First-principles data

ZnBiI (space group Cmcm)
functional: r2SCAN+rVV10
calculated band gap: 0.18 eV

TiMo₂B₄ (space group Immm)
functional: PET-OMAD-S (machine-learned potential)
remark: without LO-TO splitting
highest zone-center phonon frequency: 828 cm⁻¹